We ran PET-OMat-S (machine-learned potential) on a neutral N vacancy (site 2 of 8) in Sn3Ge2SiN8 [Pm] (28-atom cell, from the pure elements) and found that its defect formation energy is 0.8 eV.
When neutral antisite Y on the Sc sublattice (site 1 of 2) in Sc3Y2N5 [C2/m, no. 12] (30-atom supercell, referenced to the pure elements) is calculated with PBE (remark: doubtful: it includes the strain energy of another functional's geometry), the defect formation energy is 0.8 eV.
We ran r2SCAN+rVV10 on a neutral Si vacancy (site 1 of 5) in Sn3Ge4Si5 [P3m1] (36-atom cell, from the pure elements) (remark: doubtful: it includes the strain energy of another functional's geometry) and found that its defect formation energy is 3.1 eV.
When a neutral Se monovacancy (site 1 of 3) in WNbSSe3 [P3m1, no. 156] (24-atom supercell, referenced to the pure elements) is calculated with PBE+D3(BJ), the defect formation energy is 3.4 eV.
When a neutral Ti monovacancy in TiNbTaN3 [P3, no. 143] (36-atom supercell, referenced to the pure elements) is calculated with PET-OMAD-S (machine-learned potential), the defect formation energy is 5.9 eV.
When a neutral Ge-on-Hf antisite (site 1 of 2) in GeHf3O8 [P-4m2] (24-atom cell, from the pure elements) is calculated with PBEsol (remark: doubtful), the defect formation energy is 4.9 eV.
We ran r2SCAN on a neutral Si monovacancy in MoWCSi [P3m1, no. 156] (36-atom supercell, referenced to the pure elements) and found that its defect formation energy is 1.3 eV.
We ran PET-OMat-S (machine-learned potential) on a neutral Li interstitial defect in 2H-SiC [P63mc, no. 186] (in the silicon-rich limit, using a cell of 36 atoms) and found that its defect formation energy is 1.6 eV.
We ran r2SCAN on a neutral Se interstitial in CuRh2Se4 [I41/amd] (28-atom cell, from the pure elements) (remark: doubtful: it includes the strain energy of another functional's geometry) and found that its defect formation energy is 2.9 eV.
When a neutral H interstitial defect in PtSSe [P3m1, no. 156] (24-atom supercell, referenced to the pure elements) is calculated with PBE+D3(BJ), the defect formation energy is 0.7 eV.
We ran PBEsol on a neutral C interstitial defect in CaF2-type NiSi2 (in the nickel-rich limit, using a cell of 24 atoms) and found that its defect formation energy is 3.8 eV.
When neutral antisite Ta on the W sublattice in WTa [Cmmm, no. 65] (in the tungsten-rich limit, using a cell of 32 atoms) is calculated with PBE, the defect formation energy is 0.2 eV.